When the reaction Si-O + CH3OH → Si-OCH3 + H-O of one molecule with one Si-O bond in amorphous-phase Si₂N₂O (representative scissile bond of 1.64 Å, attacked Si center bearing 1 O and 3 N, departing O 2-fold coordinated by Si with a bond angle of 128°) is calculated with PBE0-D3(BJ) on r²SCAN+rVV10 geometries (remark: not checked against measurements; a learned potential made the glass; other bonds change too), the energy of the pre-reaction complex relative to the gas-phase molecule and the bare glass is 0.40 eV.

When the gas-phase dissociative electron attachment e⁻ + GeMe3(NiPr2) → GeMe2(NiPr2)⁻ + CH3 is calculated with r²SCAN-D4//ωB97X-D3(BJ) (remark: not checked against measurements), the thermochemical onset at 0 K is 1.67 eV.